Calculated properties

Task: estimate the DFT-r2SCAN result for a neutral Sb vacancy in Ga4PAs2Sb (Pm) (32-atom cell, from the pure elements) (remark: doubtful).
Answer: defect formation energy 2.41 eV

Q: What does r²SCAN+rVV10 give for a two-dimensional crystal of SnGeS<sub>3</sub> (P2<sub>1</sub>/c) (1 layer)?
A: The directionally averaged hole effective mass (harmonic mean) is 1.866 m0.

Task: estimate the DFT-PBEsol result for the point defect Zn<sub>Ga</sub> (site 1 of 4) in ordered In<sub>0.375</sub>Ga<sub>0.625</sub>P (Fmm2) (1 in 10).
Answer: substitutional energy 0.84 eV

Q: What does RS-DDH give for weberite-type La<sub>3</sub>NbO<sub>7</sub> (Pnma)?
A: The calculated widest gap in the density of states around E<sub>F</sub> is 4.910 eV and the calculated ε(lowest unoccupied) − ε(highest occupied) is 4.910 eV.
Experiment gives La3NbO7 (phase not stated) a band gap of 3.9 eV (powder).

Q: What does DFT-PBEsol give for the (110) facet of Ti<sub>3</sub>Mo<sub>2</sub>Al (P4/mmm) (9.1 Å film)?
A: The surface energy is 2.30 J m⁻².

Q: What does PET-OMAD-S+D3(BJ) (machine-learned potential) give for SrAgP (P6<sub>3</sub>/mmc)?
A: The E<sub>f</sub> is -0.82 eV/atom.

Task: estimate the DFT-PBEsol result for Hf substituting for W in Ta2W2Mo (R-3m) (1 in 14).
Answer: substitutional energy 0.58 eV

Task: estimate the rev-vdW-DF2 result for HfTi<sub>3</sub>Ge<sub>2</sub>Si<sub>6</sub> (C2).
Answer: average DOS within approximately ±0.4 eV of the Fermi level 0.354 states/eV per atom

Task: estimate the DFT (LDA) result for the (100) facet of ZrCoPt<sub>2</sub> (I4/mmm) (7.8 Å film).
Answer: average DOS within approximately ±0.2 eV of the Fermi level 1.055 states/eV per atom, spin polarization near E<sub>F</sub> -43.83 % and maximum spin magnetic moment on a single atom 1.744 Bohr magnetons

Q: What does DFT-PBEsol give for Cl substituting for S in Pb3SSe2 (C2/c) (1 in 6) (remark: doubtful)?
A: The substitutional energy is -0.41 eV.

Task: estimate the DFT (LDA) result for a neutral oxygen-site vacancy (V_O) (6-fold site) in Na2TlFeO4 (P2/m) (pure-element reservoirs, 32-atom supercell) (remark: doubtful: it includes the strain energy of another functional's geometry).
Answer: defect formation energy 2.50 eV

Q: What does r²SCAN+rVV10 give for ordered Sn<sub>0.4</sub>Ge<sub>0.6</sub>Te (R3m)?
A: The E<sub>f</sub> is -0.13 eV/atom.

Q: What does DFT-PBEsol give for Bi3Sb5O14 (P1)?
A: The reflectance (589 nm) is 19.83 %, the refractive index at 589 nm is 2.563, the absorption index k at 589 nm is 0.304, the refractive index at 193 nm is 2.136 and the absorption index k at 193 nm is 1.645.

Task: estimate the BEEF-vdW result for La<sub>8</sub>As<sub>3</sub>PSe<sub>4</sub> (R-3m).
Answer: average DOS within approximately ±0.4 eV of the Fermi level 0.520 states/eV per atom

Q: What does TM give for the point defect v<sub>Ga</sub><sup>×</sup> (next to 6 Ga, 1 In and 3 Zn) in Zn<sub>6</sub>InGa<sub>8</sub> (R-3) (30-atom cell)?
A: The average DOS within approximately ±0.4 eV of the Fermi level is 0.345 states/eV per atom.

Task: estimate the DFT-r2SCAN result for Li substituting for Ag in AgInGa2 (P4/mmm) (1 in 8).
Answer: unit cell dimension a 3.086 angstrom, lattice constant c 8.194 angstrom, average distance from the dopant site to its 12 nearest neighbors 2.908 angstrom and relative variation of the volume per atom -0.440 %

Task: estimate the DFT-r2SCAN result for the (100) facet of KLiCu<sub>2</sub>Cl<sub>4</sub> (I222) (12.7 Å film).
Answer: surface energy 0.39 J m⁻²

Task: estimate the DFT-r2SCAN result for the point defect Sn<sub>Ga</sub> (next to 3 As and 1 Sb) in In<sub>2</sub>GaAs<sub>2</sub>Sb (P1) (1 in 6).
Answer: substitutional energy 0.92 eV

Q: What does DFT-PBEsol give for LaAuZn<sub>2</sub>In (I-4m2)?
A: The lowest optical phonon frequency at Γ (imaginary shown as negative) is 64.69 cm-1.

Task: estimate the DFT-HSE06 result for YPd<sub>2</sub>Si (Pnma).
Answer: average DOS within approximately ±0.4 eV of the Fermi level 0.296 states/eV per atom

Task: estimate the PET-OMat-S (machine-learned potential) result for a neutral Ga-on-N antisite in InGaAl2N4 (I-42m) (40-atom cell, from the pure elements).
Answer: defect formation energy 6.46 eV

Q: What does DFT-PBEsol give for the point defect P<sub>S</sub> in Pu<sub>2</sub>O<sub>2</sub>S (P-3m1) (1 in 6)?
A: The unit cell dimension a is 3.808 angstrom, the lattice constant c is 6.535 angstrom, the average distance from the dopant site to its 6 nearest neighbors is 2.821 angstrom and the relative variation of the volume per atom is -0.262 %.

Q: What does mBEEF give for Cu substituting for Ti in TiO2-II (Pbcn) (1 in 8)?
A: The net magnetic moment of the simulation cell (spin only) is 1.002 Bohr magnetons and the maximum spin magnetic moment on a single atom is 0.509 Bohr magnetons.

Task: estimate the SG4 result for the (100) facet of Pd<sub>7</sub>In (I4/mmm) (3.9 Å film) (remark: doubtful: it includes the strain energy of another functional's geometry).
Answer: surface energy 1.83 J m⁻²

Task: estimate the DFT-PBEsol result for BaHo<sub>2</sub>PdO<sub>5</sub> (P4/mbm).
Answer: net magnetization 0.89 Bohr magnetons per atom

Q: What does mBEEF give for Cs2K2CdP2 (R-3m)?
A: The directionally averaged hole effective mass (harmonic mean) is 1.735 m0.

Task: estimate the vdW-DF-C09 result for the point defect v<sub>Mg</sub><sup>×</sup> (10-fold site) in Mg<sub>6</sub>AuBi<sub>2</sub> (P-62m) (27-atom cell).
Answer: average DOS within approximately ±0.4 eV of the Fermi level 0.350 states/eV per atom

Task: estimate the DFT-r2SCAN result for CaScSb (I4/mmm).
Answer: volume per atom 27.7 Å³ per atom

Task: estimate the PET-OMAD-S (machine-learned potential) result for the point defect Si<sub>As</sub> (site 1 of 4) in Ga<sub>2</sub>AlAs<sub>2</sub>Sb (P3m1) (1 in 12).
Answer: substitutional energy 1.15 eV

Task: estimate the DFT-PBEsol result for a (001)-cut slab of MoCoGe (about 14 Å thick (on the ordered crystal's own axes), with Zr for the outermost Mo).
Answer: workfunction 3.58 eV

Task: estimate the DFT-PBEsol result for Na<sub>2</sub>MnGeO<sub>4</sub> (Pc).
Answer: maximum spin magnetic moment on a single atom 4.026 Bohr magnetons

Task: estimate the DFT-PBEsol result for the (100) facet of CoPS (Pca2<sub>1</sub>) (5.3 Å film).
Answer: surface energy 1.36 J m⁻²